First-principles data

At the DD-RSH-CAM level, Li on Tb's site in LiTbSe2 (space group R-3m) (remark: further charges may be stable; 4f levels left out) shows a (2−/0) charge transition level above the VBM of 0.78 eV and a (2−/0) charge transition level below the CBM of 1.88 eV.
According to r2SCAN meta-GGA, a (0 0 1)-oriented surface of MoPt2-type WPt₂ (top layer Pt, then W) has a vertical relaxation of surface platinum (negative towards the centre of the slab) of -0.06 Å.
At the HSE06 hybrid DFT level, C on O's site next to F on O's site in monoclinic HfO2 (space group P21/c) shows a (2+/4+) charge transition level above the VBM of 2.58 eV, a (2+/4+) charge transition level below the CBM of 3.10 eV, a (1−/2+) charge transition level above the VBM of 2.73 eV and a (1−/2+) charge transition level below the CBM of 2.95 eV.
At the r²SCAN+rVV10 with HSE06 band edges level, a F_S center in rhombohedral KNdS₂ (space group R3̄m, No. 166) (in the growth that favours it most) shows a formation energy (charge +1, Fermi level at VBM) of -1.96 eV and a formation energy (charge 0, Fermi level at VBM) of 1.11 eV.
According to r2SCAN meta-GGA, a (1 0 2)-oriented surface of tetragonal Zn₂OSe (space group I4̄2d, No. 122) (top layer Zn, then Zn₂O₂Se₂) has a vertical relaxation of surface zinc (negative towards the centre of the slab) of -0.43 Å.
At the r²SCAN+rVV10 level, Zr3VS8 (space group R-3m) shows an E_exf per unit area of 16.8 meV Å⁻², an exfoliation energy per atom of 63 meV per atom, an exfoliation energy from a more stable stacking of 19.3 meV Å⁻², a net magnetisation M of the isolated layer of 1 μB per formula unit, an out-of-plane distance between a layer's outermost nuclei of 2.95 Å and a layer strain upon isolation from the bulk of 0.0 %.
At the r2SCAN meta-GGA level, a (2 0 1̄)-oriented surface of monoclinic La₃Co₂Zn₂ (space group C2/m, No. 12) (top layer half a plane of La, then LaZn) shows an E_surf of 0.89 J m⁻².
According to r²SCAN with HSE06 band edges, a V_Mg center in monoclinic Mg₅CdS₆ (space group C2/m, No. 12) (site 4g at 0 0.33 0) (remark: further charges may be stable) has a (2+/4+) charge transition level above the VBM of 0.11 eV, a (2+/4+) charge transition level below the CBM of 2.96 eV, a (2−/2+) charge transition level above the VBM of 0.65 eV and a (2−/2+) charge transition level below the CBM of 2.41 eV.
At the r²SCAN with HSE06 band edges level, a S_Se center in orthorhombic Sc₂SeS₂ (space group Immm, No. 71) (in the growth that favours it most) shows a formation energy (charge +2, Fermi level at VBM) of 0.81 eV, a formation energy (charge 0, Fermi level at VBM) of 0.10 eV and a formation energy (charge -1, Fermi level at VBM) of 2.56 eV.
At the r²SCAN with HSE06 band edges level, interstitial H in PbAs2O6 (space group P-31m) shows a number of unpaired electrons in the +1 charge state of 0.00, a number of unpaired electrons in the 0 charge state of 1 and a number of unpaired electrons in the -1 charge state of 0.00.
At the r2SCAN meta-GGA level, the La_Hf–Si_Hf center in tetragonal hafnium(IV) silicate (space group I4₁/amd, No. 141) (remark: the host may rearrange around La_Hf–Si_Hf(+1)) shows a (0/1+) charge transition level above the VBM of 0.11 eV.
According to r2SCAN meta-GGA, a (1 1 0)-oriented surface of cubic Mg₃ZnO₄ (space group P4̄3m, No. 215) (top layer MgZnO₂, then Mg₂O₂, from the bulk band edges) has an electron affinity of 2.98 eV.
At the r²SCAN with HSE06 band edges level, a Liᵢ center in cubic dysprosium(III) oxide (space group Ia3̄, No. 206) (in the growth that favours it most) (remark: further charges may be stable) shows a defect formation energy at mid-gap of -0.93 eV.
At the r²SCAN with HSE06 band edges level, Mg on La's site in La2Zr2O7 (space group C2/m) shows a luminescence band width at 300 K for capture of an electron by the defect with charge 0 of 0.72 eV.
According to r²SCAN+rVV10, triclinic C₈H₈BiCl₃N₄ (space group P1̄, No. 2) has an E_exf per unit area of 20.9 meV Å⁻², an exfoliation energy per atom of 30 meV per atom and an ionization potential (IP) of the isolated layer of 6.47 eV.
According to HSE06 hybrid DFT, a (1 0 1)-oriented surface of tetragonal CsAgF₃ (space group I4/mcm, No. 140) (top layer half a plane of F, then half a plane of Ag, half a plane of F and CsF, from the bulk band edges) has an electron affinity of 5.05 eV.